HISS predicts that In3Ga4P4As3 (space group R3m) has a calculated max. energy gap near E_F of 1.228 eV and a calculated highest occupied to lowest unoccupied eigenvalue gap of 1.228 eV.